Crystal & Case & Method & Remark & ¹⁷O QCC (C_Q) [MHz] \\
\hline
amorphous InGaZnO$_{4}$ quenched at 270 K/ps & O atom (bonded to 1 In, 1 Ga and 2 Zn; 3.53 Å from the defect) at interstitial H (charge +1; as a hydroxyl; nearest metals In at 2.4 Å, In at 2.6 Å, Zn at 2.8 Å, Zn at 2.8 Å and Ga at 2.8 Å) & HSE06 on r2SCAN geometries & such values missed their lab check; a learned potential made the glass & -2.62 \\